According to PBEsol+D3(BJ), the point defect Pb_Al (site 1 of 3) in InAl3B2P6 in No. 156 (substitution level 1/9) (remark: doubtful: it includes the strain energy of another functional's geometry) has a substitution energy of 2.61 eV.

At the GGA-PBEsol level, the point defect Hf_U in UWB4 in No. 65 (substitution level 1/4) shows a substitution energy of -0.33 eV.

According to BEEF-vdW, the point defect C_P in BaIrP in No. 198 (substitution level 1/16) (remark: doubtful: it includes the strain energy of another functional's geometry) has a substitution energy of 3.30 eV.

At the r²SCAN level, the point defect P_Te in Hf6FeTe2 in No. 157 (substitution level 1/6) shows a substitution energy of -1.39 eV.

At the HSE level, Au substituting for Cu (site 5 of 5) in PtCu5 in Cm (1 in 30) shows a substitution energy of 0.17 eV.

At the PET-OMat-S (machine-learned potential) level, Nb substituting for Mo in Mo3Al2C in P4132 (1 in 12) shows a substitution energy of -0.50 eV.

At the TM level, the point defect Te_I in Sr2OI2 in No. 72 (substitution level 1/12) (remark: doubtful: it includes the strain energy of another functional's geometry) shows a substitution energy of 2.25 eV.

At the rMS-RPBEl level, the point defect Ag_Au in Ti4AuC2As in No. 187 (substitution level 1/4) (remark: doubtful: it includes the strain energy of another functional's geometry) shows a substitution energy of 0.79 eV.

According to r²SCAN, the point defect Ag_Cu in NaCuZrS3 in No. 63 (substitution level 1/6) has a substitution energy of 1.01 eV.

At the r²SCAN level, F substituting for O (site 11 of 14) in La2Si2O7 in P1 (1 in 28) shows a substitution energy of 2.35 eV.

According to TM, the point defect Cu_Zn in antiperovskite Ni3ZnC (substitution level 1/8) (remark: doubtful: it includes the strain energy of another functional's geometry) has a substitution energy of 0.90 eV.

According to rev-vdW-DF2, the point defect Zn_Si (4-fold site) in IrNiSi4 in No. 166 (substitution level 1/16) (remark: doubtful: it includes the strain energy of another functional's geometry) has a substitution energy of 0.40 eV.